DFT results

With DD-r2SCAN, we obtain for Si on Ga's site next to a vacancy of O in InGaZnO4 [P2/m] (with its cations ordered, on the O site with 2 Ga + 2 Zn neighbours at a mean 1.99 Å, net spin 1 μB at charge +2 and 0 μB at charge +1, in a metastable form at charge +2) (remark: one charge is never the lowest (negative U); the pair isn't bound at some charges; such values missed their lab check) a relaxation energy (charge +2, from the geometry of charge +1) of 1.38 eV, a Huang Rhys factor (charge +2, from the geometry of charge +1) of 66, an effective phonon energy (charge +2, along the +2/+1 configuration coordinate) of 18 meV, a relaxation energy (charge +1, from the geometry of charge +2) of 1.25 eV, a Huang Rhys factor (charge +1, from the geometry of charge +2) of 51 and an effective phonon energy (charge +1, along the +2/+1 configuration coordinate) of 21 meV.

With r2SCAN+rVV10, we obtain for one Au atom on free-standing pristine monolayer GaS (remark: this method missed its lab check) a binding energy (at its deepest site, against the free atom, positive if bound) of 1.51 eV, an energy relative to the free atom (at the transition state for passing through) of 0.16 eV, an energy relative to bulk Au (at its deepest site) of 2.31 eV and an energy relative to bulk Au (at the transition state for passing through) of 3.97 eV.

Calculations on regular silicon-oxygen bond near the interface of amorphous La2O3 on amorphous SiO2 (2.7 Å into the amorphous SiO2 from interface 1, total charge 0, reaction: Si-O + H2O → Si-OH + H-O) with r2SCAN (remark: one path at one site in one model; more than one step, with one saddle converged; not checked against measurements) yield a forward barrier of 0.10 eV and a reverse barrier of 1.69 eV.

With PBEsol (partly with r2SCAN force constants) + T-matrix and Boltzmann transport, we obtain for C on O's site in alpha-Al2O3 [R-3c] (charge +4, C relaxed off the site, like an interstitial beside a vacancy, no free-carrier scattering, 1e20 defects/cm³) (remark: the same calculation in r2SCAN missed its lab check on dopants that give free carriers; the defect's scattering is probably a little low) a mean phonon-defect scattering rate (2 THz) of 3.6 ns⁻¹, a mean phonon-defect scattering rate (3 THz) of 26 ns⁻¹, a mean phonon-defect scattering rate (4 THz) of 150 ns⁻¹, a mean phonon-defect scattering rate (6 THz) of 340 ns⁻¹, a mean phonon-defect scattering rate (8 THz) of 310 ns⁻¹ and a mean phonon-defect scattering rate (12 THz) of 290 ns⁻¹.

Calculations on the gas-phase dissociative ionization e⁻ + HfCpCl2 → HfCl2⁺ + Cp + 2 e⁻ with B2GP-PLYP-D3(BJ)//ωB97X-D3(BJ) (remark: not checked against measurements) yield a thermochemical threshold energy at 0 K of 12.27 eV.

Calculations on Re on Si's site in β-Si3N4 [P63/m] (in its lowest form at each charge) with DD-r2SCAN (remark: not checked against measurements) yield a lowest principal value of the elastic dipole (positive if it expands the crystal) (charge -1, Fermi level at the valence band top) of 5.9 eV, a middle principal value of the elastic dipole (positive if it expands the crystal) (charge -1, Fermi level at the valence band top) of 18.3 eV and a highest principal value of the elastic dipole (positive if it expands the crystal) (charge -1, Fermi level at the valence band top) of 19.7 eV.

Calculations on one impact of a neutral 25 eV Ar atom on Mo(110), with half a layer of O in threefold hollows (2×1) (incident along the normal, on a line that passes 0.72 Å from O 1.1 Å above the top and 0.97 Å from Mo 0.1 Å below the top, slab at 0 K, at the moment of the greatest force on the projectile) with r2SCAN (remark: not checked against measurements; one trajectory, not a mean) yield a potential energy (relative to the slab at rest and the projectile far away) of 14.12 eV.

Calculations on RuSi [Pm-3m] (in tension along [100], other stresses relaxed) with r2SCAN (remark: past the first instability in r2SCAN) yield a true tensile stress (at 8.8% tensile strain) of 28.6 GPa, a true tensile stress (at 10% tensile strain) of 29.8 GPa, a true tensile stress (at 10.9% tensile strain) of 29.8 GPa, a true tensile stress (at 12.5% tensile strain) of 29.3 GPa and a true tensile stress (at 15% tensile strain) of 27.9 GPa.

With r2SCAN, we obtain for the tetragonal (P42/nmc) phase of HfO2 doped with Bi on 12.5% of cation sites, with 3.12% of the O sites vacant for charge compensation (stress-free, one quasi-random Hf28Bi4O62 cell) (remark: not checked against measurements; the tetragonal cell is distorted, and is tetragonal only on average) a mean optical permittivity of 4.93.

With PBEsol (partly with r2SCAN force constants) + T-matrix and Boltzmann transport, we obtain for Se_N in wurtzite aluminum nitride (charge -1, no free-carrier scattering, averaged over directions) (remark: the same calculation in r2SCAN missed its lab check on dopants that give free carriers; the defect's scattering is probably a little low) a threshold defect concentration (lowering the lattice thermal conductivity at 300 K by 10%) of 2.4e+18 cm⁻³ and a threshold defect concentration (lowering the lattice thermal conductivity at 300 K by 50%) of 3.7e+19 cm⁻³.

Calculations on the ledge along [011] on the (100) surface terminated by the Al layer of cubic nickel monoaluminide [Pm-3m] (unreconstructed, one layer high, from the vicinal (6 -1 1) surface with terraces 12.2 Å wide, lowest-energy edge termination in PBEsol at midway chemical potentials, whose least coordinated atom is Al with 7 neighbours, with 1 fewer Al atom per period than the crystal and its terraces would have, mean over the Ni atoms with 13 neighbours within 2.98 Å) with PBEsol yield an outward displacement from the bulk site (normal to the vicinal surface) of 0.03 Å, a mean change in its bond lengths from the bulk of 0.0 % and a centre of its occupied d states (relative to the Fermi level) of -2.41 eV.

Calculations on the reaction O-H* + Hf(NMe2)4 → O-Hf(NMe2)3* + HNMe2 (Hf(NMe2)4 = tetrakis(dimethylamido)hafnium) on hydroxylated m-ZrO2(-111) with 4.5 bridging OH/nm² (1.33 nm² cell) with optB88-vdW//r2SCAN+rVV10 (remark: not checked against measurements; the gaseous product is hardly bound there) yield a reaction energy (from the separated reactants to the adsorbed products) of -2.97 eV.

Calculations on the PI2⁻ + O dissociation channel of electron attachment to an isolated POI2 molecule with B2GP-PLYP-D3(BJ)//ωB97X-D3(BJ) (remark: not checked against measurements) yield a thermochemical threshold energy at 0 K of 2.84 eV.

Calculations on H3PO4-induced splitting of Si(OSiH3)2F-OSiH3 (SiO2 model cluster) at its Si–O bond under aqueous conditions (3 further explicit waters, etchant at 1 mol/L, associative path) with r2SCAN-D4/SMD//B3LYP-D4 (remark: this method missed its lab check; in ωB97M-V/SMD it lies below a neighboring minimum, so is no barrier from that side) yield a Gibbs energy of the second transition state relative to the separated reactants (H transfer, 25 °C) of 45.8 kJ/mol and a Gibbs energy of the third transition state relative to the separated reactants (Si-O breaks, 25 °C) of 55.7 kJ/mol.

With TASK on r2SCAN geometries, we obtain for R3m InGaZnO4 with 25% of the Zn atoms replaced by Ge (3.1×10²¹ cm⁻³) (crystal with Ga and Zn in separate layers, periodic array of neutral dopants, at the undoped r2SCAN lattice, no spin-orbit coupling) (remark: the same calculation in HSE06 missed its lab check) a calculated change in the band gap (undoped host with as many electrons in jellium) of -0.173 eV, a rise of the absorption edge (undoped host with as many electrons in jellium) of 2.518 eV, an optical effective mass (undoped host with as many electrons in jellium) of 0.762 m_e and a unscreened plasma energy (undoped host with as many electrons in jellium) of 3.33 eV.

With transition-state theory on r2SCAN+rVV10, we obtain for one H2O molecule in organosilicate glass (SiCOH) with two methyl groups to three Si (modelled as Si27C18O45H54) (at one cell's bottleneck, centred 1.61 Å from the nearest atom of the undisturbed glass, closest contact H to O 2.07 Å) (remark: not checked against measurements; the glass is a bond-switching model; may hold only below about 10^5 Pa; a lower path may be missing; uncertain by an order of magnitude or more; a real film may be far more permeable) a log10 of the permeability in mol/(m s Pa) (that cell's, dilute gas, 25 °C) of -13.3.

With HSE06, we obtain for an O vacancy near the interface of monoclinic HfO2(001) on amorphous SiO2 (0.2 Å into the monoclinic HfO2 from interface 1, total charge 0, reaction: the O vacancy + H2 → 2 H on its cations) (remark: one path at one site in one model; not checked against measurements) an energy of the initial state relative to the neutral site alone and H2 in the gas of 0.02 eV, an energy of the transition state relative to the neutral site alone and H2 in the gas of 0.84 eV and an energy of the final state relative to the neutral site alone and H2 in the gas of -0.86 eV.

Calculations on the gas-phase ion-pair formation e⁻ + AlMe2(OH2) → AlMe(OH2)⁺ + CH3⁻ + e⁻ with r2SCAN-D4//ωB97X-D3(BJ) (remark: not checked against measurements) yield a thermochemical threshold energy at 0 K of 8.65 eV.

Calculations on the CH3C(O)CHC(CH2)O/CoSi(100) adsorption system (Co/Si-terminated, precovered with 15.4 Si atoms nm⁻²) (1.17 nm² cell) with RPBE//rev-vdW-DF2 (remark: the same calculation in rev-vdW-DF2 missed its lab check on clean surfaces; the surface itself rearranges; an adsorbed state may be short-lived) yield a formation energy (against CH4(g), H2O(g) and H2(g)) of 6.12 eV and a change in adsorption energy from the clean surface (positive if weaker) of -0.07 eV.

With PBE0-D3(BJ) on r2SCAN+rVV10 geometries, we obtain for the reaction P=O + NH3 → P(NH2)-OH of one molecule with one P=O bond in phosphosilicate glass with one P to eight Si (modelled as Si32P4O74) (at one 1.45 Å bond picked for a low transition state and for a low product, with the attacked P bonded to 4 O, and the double bond's O to 1 P) (remark: not checked against measurements; the glass is a bond-switching model; other bonds change too) an energy of the molecule beside the bond before it reacts (relative to the free gas and the empty glass) of -0.73 eV.

With r2SCAN, we obtain for interstitial Cl in amorphous In-Ga oxide (In:Ga = 1:5) (mean over sites, Fermi level at the conduction band minimum, against ½Cl2) (remark: a learned potential made the glass; not checked against measurements) a formation energy (charge -1) of -0.81 eV.

Calculations on cobalt diffusing by the vacancy mechanism in hexagonal molybdenum phosphide [P-6m2] (on Mo's site, paired with a vacancy of Mo) with PBEsol on r2SCAN geometries (remark: not checked against measurements) yield a solute-vacancy binding energy (positive if they attract) of 0.09 eV.

With DD-PBE0, we obtain for oxygen vacancy point defect in non-crystalline In2O3 (180-atom sample no. 7) (remark: a learned potential made the glass; not checked against measurements) a transition level below conduction band (+2/0, between each charge's most stable site) of -0.12 eV.

Calculations on Ge-doped t-ZrO2 (P42/nmc, 6.25% Ge on cation sites) (clamped to the polar phase's (111) plane at -2% biaxial strain, in its own lowest orientation, one quasi-random Zr30Ge2O64 cell) with LDA (remark: not checked against measurements) yield a shortest edge of the pseudocubic cell of 5.005 Å, a middle edge of the pseudocubic cell of 5.012 Å and a longest edge of the pseudocubic cell of 5.149 Å.